Simulation summary

transition-state theory on rev-vdW-DF2//r²SCAN+rVV10 gives the reaction O-H* + MoO2Cl2 → O-MoO2Cl* + HCl at a full inhibitor layer of butanethiol (bound by BuSH + OH* → C4H9S* + H2O; 5.7 per nm²), less one molecule per cell, on wz-CoO(0001) with 5.7 bridging OH nm⁻², as a model of the native oxide on cobalt (1.40 nm² supercell, gas pressure 10 Pa) (remark: not checked against measurements; from a constrained structure, not a true saddle; its electronic state is in doubt; the top may be a constrained point on the way into the layer; this method nearly closes the oxide's gap; with estimated vibrations) an Arrhenius Ea of the reaction from the adsorbed state at 400 °C of 0.26 eV, a lg(k/s⁻¹) for the reaction starting from the adsorbed state, 400 °C of 10.2 and a decadic logarithm of the reaction probability per incident molecule at 400 °C of -3.8. transition-state theory on r²SCAN+rVV10 gives the reaction CCTBA → Co2(CO)5(C6H10)* + CO (CCTBA = dicobalt hexacarbonyl tert-butylacetylene) on model SiOCH: methylated a-SiO2, 2.8 Si-CH3 nm⁻², 1.4 OH nm⁻² (1.45 nm² supercell, gas pressure 10 Pa) (remark: this method missed its lab check on sticking probabilities; from a constrained structure, not a true saddle; one patch of a glass that a learned potential made; the slab may have a lower form; with estimated vibrations) an Arrhenius Ea of the reaction from the adsorbed state at 250 °C of 1.64 eV, a log10 of the forward prefactor in s⁻¹ at 250 °C, with the adsorbed state as the initial state of 11.4, a lg(k/s⁻¹) for the reaction starting from the adsorbed state, 250 °C of -4.4 and a decadic logarithm of the reaction probability per incident molecule at 250 °C of -16.8. transition-state theory on optB88-vdW//r²SCAN+rVV10 predicts that the reaction [C6H6N]H* + Ru(EtCp)2 → [C6H6N]Ru(EtCp)* + EtCpH (Ru(EtCp)2 = bis(ethylcyclopentadienyl)ruthenium) at a full inhibitor layer of aniline (bound by aniline → aniline*; 3.3 per nm²), less one molecule per cell, on amorphous HfO2 with 6.7 F per nm² (1.19 nm² cell, gas at 10 Pa) (remark: not checked against measurements; an unconfirmed saddle; one patch of a glass that a learned potential made; other bonds change too; the slab has a lower form; with estimated vibrations) has an Arrhenius Ea of the reaction from the adsorbed state at 250 °C of 2.94 eV, a lg(k/s⁻¹) for the reaction starting from the adsorbed state, 250 °C of -15.0, a log10(k_rev/s⁻¹) at 250 °C of 4.4 and a decadic logarithm of the reaction probability per incident molecule at 250 °C of -21.2. transition-state theory on rev-vdW-DF2//r²SCAN+rVV10 predicts that the reaction C2H3O2* + H2O → AcOH + OH* at a full inhibitor layer of acetic acid (bound by AcOH → C2H3O2* + ½ H2; 6.8 per nm²) on clean (0001) surface of cobalt (1.47 nm² supercell, gas pressure 10 Pa) (remark: r2SCAN+rVV10 missed its lab check on layers' densities and losses; an upper limit; from a constrained structure, not a true saddle; with estimated vibrations) has an Arrhenius Ea of the reaction from the adsorbed state at 250 °C of 0.57 eV, a lg(k/s⁻¹) for the reaction starting from the adsorbed state, 250 °C of 9.7 and a decadic logarithm of the reaction probability per incident molecule at 250 °C of -2.6. transition-state theory on r²SCAN+rVV10 predicts that the reaction Ru(Et-chd)* + H2 → Ru(H2)* + Et-chd (with the co-reactant's H-H bond parted) on amorphous Ta2O5 with 4.7 OH per nm², carrying the product of Ru(PhEt)(Et-chd) → RuC8H12* + C8H10* (and then C8H10 leaves to the gas) (1.27 nm² supercell, gas pressure 10 Pa) (remark: not checked against measurements; a barrierless path may exist; a higher saddle may lie on the way; a lower path may exist; includes a rearrangement of the surface; one patch of a glass that a learned potential made; the precursor's own reaction is doubtful; the slab has a lower form) has an Arrhenius Ea of the reaction from the adsorbed state at 250 °C of 1.30 eV, a log10 of the forward prefactor in s⁻¹ at 250 °C, with the adsorbed state as the initial state of 13.3 and a lg(k/s⁻¹) for the reaction starting from the adsorbed state, 250 °C of 0.8. transition-state theory on rev-vdW-DF2//r²SCAN+rVV10 predicts that the reaction Mo(cht)(CO)3 → C10H7MoO3* + H* (by C-H scission; Mo(cht)(CO)3 = tricarbonyl(cycloheptatriene)molybdenum) at a full inhibitor layer of aniline (bound by aniline → C6H6N* + ½ H2; 2.7 per nm²), less one molecule per cell, on clean (110) surface of tungsten (1.48 nm² supercell, gas pressure 10 Pa) (remark: not checked against measurements; with estimated vibrations) has an Arrhenius Ea of the reaction from the adsorbed state at 250 °C of 0.45 eV, a lg(k/s⁻¹) for the reaction starting from the adsorbed state, 250 °C of 8.7, a log10(k_rev/s⁻¹) at 250 °C of 3.8 and a decadic logarithm of the reaction probability per incident molecule at 250 °C of -0.3. transition-state theory on rev-vdW-DF2//r²SCAN+rVV10 predicts that the reaction [C5H7O2]* + Mo(C6H6)2 → [C5H7O2]Mo(C6H6)* + C6H6 at a full inhibitor layer of acetylacetone (enol) (bound by Hacac + NH2* → C5H7O2* + NH3; 3.4 per nm²), less one molecule per cell, on a-Si3N4 slab terminated by NH2 (4.3 nm⁻²) and NH (4.3 nm⁻²) (1.16 nm² supercell, gas pressure 10 Pa) (remark: not checked against measurements; from a constrained structure, not a true saddle; its edge-sharing tetrahedra may be unusually reactive; one patch of a glass that a learned potential made; the slab has a lower form; with estimated vibrations) has an Arrhenius Ea of the reaction from the adsorbed state at 250 °C of 1.24 eV and a lg(k/s⁻¹) for the reaction starting from the adsorbed state, 250 °C of 0.3. transition-state theory on optB88-vdW//r²SCAN+rVV10 gives the reaction Ru(tmm)(CO)3 → Ru(tmm)(CO)2* + CO* (Ru(tmm)(CO)3 = tricarbonyl(trimethylenemethane)ruthenium) at a full inhibitor layer of 1-hexene (bound by BuCHCH2 → C6H11* + ½ H2; 2.7 per nm²), less one molecule per cell, on bare Cu(111) (1.48 nm² cell, gas at 10 Pa) (remark: not checked against measurements; an unconfirmed saddle; the inhibitors move aside, over an unknown barrier; with estimated vibrations) an Arrhenius Ea of the reaction from the adsorbed state at 250 °C of 0.47 eV, a lg(k/s⁻¹) for the reaction starting from the adsorbed state, 250 °C of 8.6, a log10(k_rev/s⁻¹) at 250 °C of 1.5 and a log10 of the forward rate per site in s⁻¹ at 250 °C, ignoring the reverse reaction of -0.1. transition-state theory on ωB97M-V//r²SCAN+rVV10 predicts that the reaction O-H* + MoO2Cl2 → O-MoO2Cl* + HCl at a full inhibitor layer of acetic acid (bound by AcOH + OH* → C2H3O2* + H2O; 4.1 per nm²), less one molecule per cell, on a-MoO3 surface (4.1 OH nm⁻²) representing the native oxide of molybdenum (1.46 nm² supercell, gas pressure 10 Pa) (remark: not checked against measurements; a structure isn't fully relaxed; from a constrained structure, not a true saddle; one patch of a glass that a learned potential made; the reference layer relaxed to a lower form; with estimated vibrations) has an Arrhenius Ea of the reaction from the adsorbed state at 400 °C of 0.44 eV, a lg(k/s⁻¹) for the reaction starting from the adsorbed state, 400 °C of 9.9 and a decadic logarithm of the reaction probability per incident molecule at 400 °C of -3.6. transition-state theory on rev-vdW-DF2//r²SCAN+rVV10 gives the reaction [C2H2N3]* + Mo(CO)6 → [C2H2N3]Mo(CO)5* + CO at a full inhibitor layer of 1,2,4-triazole (bound by triazole → C2H2N3* + ½ H2; 5.6 per nm²) on clean TiN (100) facet (1.78 nm² supercell, gas pressure 10 Pa) (remark: not checked against measurements; from a constrained structure, not a true saddle; with estimated vibrations) an Arrhenius Ea of the reaction from the adsorbed state at 250 °C of 1.11 eV, a lg(k/s⁻¹) for the reaction starting from the adsorbed state, 250 °C of -0.1, a log10(k_rev/s⁻¹) at 250 °C of 5.4 and a decadic logarithm of the reaction probability per incident molecule at 250 °C of -12.4. transition-state theory on optB88-vdW//r²SCAN+rVV10 gives the reaction Hf(MeCp)2Me2 → C14H19Hf* + H* (by C-H scission; Hf(MeCp)2Me2 = dimethylbis(methylcyclopentadienyl)hafnium) at a full inhibitor layer of aniline (bound by aniline → C6H6N* + ½ H2; 1.9 per nm²) on bare Ru(0001) (1.57 nm² cell, gas at 10 Pa) (remark: not checked against measurements; with estimated vibrations) an Arrhenius Ea of the reaction from the adsorbed state at 250 °C of 0.26 eV, a lg(k/s⁻¹) for the reaction starting from the adsorbed state, 250 °C of 8.7, a log10(k_rev/s⁻¹) at 250 °C of 6.9 and a decadic logarithm of the reaction probability per incident molecule at 250 °C of -0.3. transition-state theory on ωB97M-V//r²SCAN+rVV10 gives the reaction MoO2(acac)2 → MoO2(acac)* + acac* (MoO2(acac)2 = bis(acetylacetonato)dioxomolybdenum) on amorphous WO3 slab with a surface OH density of 4.1 per nm², modeling the native oxide on tungsten (1.46 nm² supercell, gas pressure 10 Pa) (remark: r2SCAN+rVV10 missed its lab check on sticking probabilities; a higher saddle may lie on the way; an approximate top, which may be no true saddle; one patch of a glass that a learned potential made; with estimated vibrations) an Arrhenius Ea of the reaction from the adsorbed state at 250 °C of 0.84 eV, a lg(k/s⁻¹) for the reaction starting from the adsorbed state, 250 °C of 4.2, a log10(k_rev/s⁻¹) at 250 °C of 1.7 and a log10 of the forward rate per site in s⁻¹ at 250 °C, ignoring the reverse reaction of 1.3.